| Crystal | Space group | Case | Method | Remark | kL (300 K, defect conc. 1e17 cm⁻³) [W m-1 K-1] | Phonon thermal conductivity at 300 K and a defect density of 1 × 10¹⁸ cm⁻³ [W m-1 K-1] | Lattice thermal conductivity (LTC) with 1 × 10^19 defects/cm^3 at T = 300 K [W m-1 K-1] | κL at 300 K with 1 × 10²⁰ defects/cm³ [W m-1 K-1] | Lattice thermal conductivity at 300 K for a defect concentration of 1 × 10²¹ cm⁻³ [W m-1 K-1] |
|---|---|---|---|---|---|---|---|---|---|
| indium gallium zinc oxide | R3m | Si atom occupying an In lattice site, ordered model, charge +1, no free-carrier scattering, averaged over directions | PBEsol (partly with r2SCAN force constants) + T-matrix and Boltzmann transport | the same calculation in r2SCAN missed its lab check on dopants that give free carriers; the defect's scattering is probably a little low; the real, disordered material conducts heat much less well | 23.2 | 23.2 | 22.9 | 20.6 | 13.2 |